Cl⁻ production by DEA to gas-phase AlCl(OH)2 with Al(OH)2 as the neutral fragment was studied in PBE0-D3(BJ)//ωB97X-D3(BJ) (remark: not checked against measurements), where its thermochemical threshold Eth(0 K) equals 1.44 eV.
Within r²SCAN-D4//ωB97X-D3(BJ), the gas-phase dissociative electron attachment e⁻ + Ta(NtBu)(NEtMe)2 → Ta(NtBu)(NEtMe)⁻ + NEtMe (remark: not checked against measurements) is found to have a thermochemical threshold Eth(0 K) of 3.27 eV.